First-principles data

At the LAK on r²SCAN geometries level, Si3Ge (P-4m2) doped with antimony to 7.5×10²⁰ cm⁻³ (2.08% of the silicon sites) (ordered alloy, periodic array of neutral dopants, site beside 2 Si and 2 Ge, at the undoped r2SCAN lattice, site symmetry mm2, no spin-orbit coupling) (remark: the same calculation in HSE06 missed its lab check; another form is close in energy, and other methods may prefer it) shows an electron optical mass (pristine host, rigid-band model, same carrier concentration) of 0.456 mₑ and an unscreened plasma frequency ħω_p (rigid-band model of the undoped host, same electron density) of 1.51 eV.